compound & space group & theory & result \\
\hline
Cr$_2$NaCs$_3$Cl$_9$ & P$\bar{3}$m1 & r2SCAN+U+rVV10 & formation energy from the elements -1.90 eV atom⁻¹ \\
SnCuAs$_2$ & I$\bar{4}$2d & r²SCAN & Cu 3d orbital occupancy per atom 9.7; centroid of the occupied Cu 3d PDOS (E$_F$ = 0) -2.94 eV; Sn 5s orbital occupancy per atom 1.4; centroid of the occupied Sn 5s PDOS (E$_F$ = 0) -7.66 eV; Sn 5p orbital occupancy per atom 2.2; As 4s orbital occupancy per atom 1.7 \\
Ir$_2$Re & Cmcm & r²SCAN & computed fundamental gap including spin–orbit effects 0.00 eV \\
Nb4SnC2S & P-6m2 & r²SCAN & Nb 4d orbital occupancy per atom 4.1; centroid of the occupied Nb 4d PDOS (E$_F$ = 0) -3.74 eV; Sn 5s orbital occupancy per atom 1.4; centroid of the occupied Sn 5s PDOS (E$_F$ = 0) -8.01 eV; Sn 5p orbital occupancy per atom 2.7; centroid of the occupied Sn 5p PDOS (E$_F$ = 0) -3.61 eV \\
V$_4$MnCu$_3$O$_{14}$ & P1 & r2SCAN+U & zz component of the Mn electric-field-gradient tensor in its principal axis system 4.23 ×10²¹ V/m²; η of the EFG at Mn 0.29; size of the Mn NMR quadrupolar coupling C$_Q$ 33.8 MHz; frequency of the uppermost Mn NQR line 9.97 MHz \\
K2Os3WO12 & Cm & r2SCAN shifted to the HSE06 gap & long-wavelength limit of the optical refractive index n$_∞$ 3.66; optical dielectric constant 13.4; real part of the complex refractive index at 589 nm 2.12; birefringence Δn at long wavelengths 1.619; refractive-index anisotropy at 589 nm 0.528; photon energy at which the direct absorption coefficient reaches 1 μm⁻¹ 0.83 eV \\
Cu$_2$Pt$_6$Ni & Fmmm & r²SCAN & formation energy from the elements -0.11 eV atom⁻¹ \\
Cs$_2$MoS$_4$ (cesium tetrathiomolybdate) & Pnma & r2SCAN+rVV10 & stiffness matrix element C$_{11}$ 29.7 GPa; stiffness matrix element C$_{12}$ 9.9 GPa; stiffness matrix element C$_{13}$ 10.5 GPa; stiffness matrix element C$_{22}$ 35.2 GPa; stiffness matrix element C$_{23}$ 9.9 GPa; stiffness matrix element C$_{33}$ 28.9 GPa \\
VAlTlF$_6$ & Imma & r2SCAN+U shifted to the HSE06 gap & refractive index n$_a$ at 589 nm 1.62; n (E ∥ b, λ = 589 nm) 1.62; refractive index along the c axis at 589 nm 1.63 \\
Ga$_3$CuY & I4mm & r²SCAN & bare plasma frequency ω$_{pl}$ 4.75 eV; v$_F$,rms 7.76 ×10⁵ m/s; product of resistivity and mean free path 18.7 ×10⁻¹⁶ Ω m²; ħω_p,min 3.51 eV; largest intraband plasma frequency 5.27 eV; resistivity × MFP along the best axis 16.5 ×10⁻¹⁶ Ω m² \\
Mo$_4$GaSe$_4$S$_4$ & F$\bar{4}$3m & r²SCAN & μ_Mo 0.17 Bohr magnetons \\
ScAmB$_2$O$_6$ & R$\bar{3}$ & r²SCAN & formation energy from the elements -3.13 eV atom⁻¹ \\